EAM (force field) gives Mo3Ti4 (C2/m) ((100) plane strained biaxially by -1.5%) an atomic volume of 16 Å³ per atom.
DFT (r2SCAN) predicts that CrZn3 (I4/mmm) has an atomic volume of 14 Å³ per atom.
DFT (r2SCAN) gives ordered Ag4Al1.5Ga1.5 (Pm) (Pm chemical order, 67% hetero-pairs) an atomic volume of 17 Å³ per atom.
SevenNet-l3i5 (machine-learned potential) predicts that FeZn4Zr5 (P4/mmm) (remark: doubtful: it relaxed to a cell whose proportions differ from the given one's by over 8%) has an atomic volume of 18 Å³ per atom.
PET-OMat-S (machine-learned potential) gives Al2CuNi2Pt (Amm2) (+1.6% [001] uniaxial strain) an atomic volume of 13 Å³ per atom.
TPSS predicts that GeIr2SiSr2 (P4mm) has an atomic volume of 24 Å³ per atom.
DFT-PBEsol predicts that SbAsTe3 (Pm) (Pm order with 50% unlike pairs) has an atomic volume of 31 Å³ per atom.
HSE06+D3 gives lutetium sulfide (Lu2S3) (R-3m) an atomic volume of 26 Å³ per atom.